At the DD-PBE0 on HSE06 geometries level, a vanadium interstitial in germanium-I (at the measured lattice, charge +2, spin 3/2, about Td symmetry, nucleus: Ge with 4 Ge at 2.44 to 2.52 Å and 1 V at 2.58 Å, 2.58 Å from the atom with the most spin, mean of 4 alike) (remark: the isotropic part lacks core polarization) shows a ⁷³Ge Fermi contact hyperfine interaction of 4.10 MHz and an anisotropic ⁷³Ge hyperfine coupling constant b (A∥ = a + 2b) of 0.18 MHz.
According to PBEsol on HSE06 geometries, La on Hf's site next to N on O's site in monoclinic HfO2 (space group P21/c) (charge -1, spin 1/2, on the O site with 4 Hf at a mean 2.20 Å, about C1 symmetry, nucleus: La with 6 O at 2.23 to 2.44 Å and 1 N at 2.42 Å, part of the defect, 2.42 Å from the atom with the most spin) (remark: this charge is never the stable one; the isotropic part lacks core polarization) has a ¹³⁹La isotropic hyperfine coupling constant of 91.9 MHz and a b(¹³⁹La) (A∥ = a_iso + 2b) of 83.0 MHz.
According to rev-vdW-DF2, an ordered monolayer of the carboxylic acid C7H6O2 (R-COOH → RCOO* + ½ H2, R = phenyl) on bare WC(0001), ending in W (areal density 3.9 nm⁻², 2-molecule supercell) (remark: this kind of calculation missed its lab check; such changes were mostly too negative; a carboxylate has bent over, and binds through its carbon too; a ring has leant over, and binds through its carbons) has a work function difference (coated minus uncoated) of -1.43 eV.
At the r²SCAN with semicore states level, an O atom (bonded to 3 In and 1 Zn at 2.05 to 2.26 Å) in non-crystalline In–Ga–Zn oxide with [In]:[Ga]:[Zn] = 10:1:1 (non-defective cell, melt-quench realization 7) (remark: such values missed their lab check; a learned potential made the glass) shows a ¹⁷O QCC (C_Q) of -1.44 MHz.
According to harmonic transition-state theory on optB88-vdW//rev-vdW-DF2, the surface reaction Al(N(CH3)2)Cl2(ads) → AlCl2(ads) + N(CH3)2(ads) on the Al termination of NiAl(100) (remark: the same calculation in rev-vdW-DF2 missed its lab check on barriers) has a log10(kf/s⁻¹) at 200 °C of 5.1, a log10(kf/s⁻¹) at 300 °C of 6.6, a log10(kf/s⁻¹) at 400 °C of 7.7, a log10 kb (s⁻¹ per site, unit coverages) at 300 °C of 8.7 and a log10 γ at 300 °C, γ = reaction probability per gas-surface collision of 0.0.
At the r²SCAN level, a Zn atom (neighbours O at 1.95, 1.97, 2.06 and 2.12 Å; nearest metal Ga at 2.84 Å; 3.94 Å from the defect) at an O vacancy (charge +2; the missing O was bonded to 3 Ga; nearest metals Ga at 2.5 Å, Ga at 3.3 Å, Zn at 3.3 Å, Zn at 3.4 Å and Ga at 3.5 Å) in amorphous ternary oxide containing gallium and zinc in a mole ratio of 2 to 1 (remark: not checked against measurements; a learned potential made the glass; includes a lasting rearrangement of the glass; without the cell's charged background, about 0.2 eV higher per unit of positive charge; with the core hole its sign may differ) shows a Zn 1s binding energy shift without final-state effects, relative to the Zn average in the defect-free film of 0.68 eV and an initial-state contribution to the Zn 1s binding energy shift, referenced to the same atom with no defect present of 0.50 eV.
At the HSE06 on r²SCAN geometries level, a Zn atom (neighbours O at 1.85, 1.90, 2.03 and 2.31 Å; nearest metal Zn at 2.82 Å; 2.3 Å from the defect) at an O vacancy (charge +2; the missing O was bonded to 1 Ga and 2 Zn; nearest metals Zn at 2.3 Å, Zn at 2.6 Å, Ga at 2.9 Å, Zn at 3.1 Å and Zn at 3.1 Å) in amorphous ternary oxide containing gallium and zinc in a mole ratio of 1 to 2 (remark: such values missed their lab check; a learned potential made the glass; the sign means little, as η is near 1) shows a C_Q(⁶⁷Zn) of -40.2 MHz and an EFG asymmetry parameter η of 0.97.
At the RPBE on rescaled r²SCAN geometries level, a free-standing wire, 0.82 nm across and running along [0001], of VSi2 (vanadium disilicide) (space group P6222) (27 atoms/cell, cell formula V9Si18, 300 K, I ∥ wire axis) (remark: not checked against measurements) shows a ballistic conductance Gb of 1.23 G₀, a ballistic electrical conductance divided by cross-section area of 0.174 ×10¹⁵ S/m², a ballistic conductance per area normalized to the bulk value of 0.420, a (σ/τ)/(σ/τ)_bulk at equal constant τ of 0.155 and a ratio of majority-spin to total ballistic conductance of 78 %.